crystal  system  functional  remark  surface work function [eV]  shortest distance between the first layer and substrate Pd atoms [angstrom]  average Bader charge of the first-layer atoms [e]  top-layer spin magnetic moment per atom (Hirshfeld, absolute value) [μ_B]
pseudomorphic Zn/Pd(111)  1 ML coverage  r2SCAN+rVV10  the slab's magnetism may be an artefact  4.55  2.58  0.21  0.00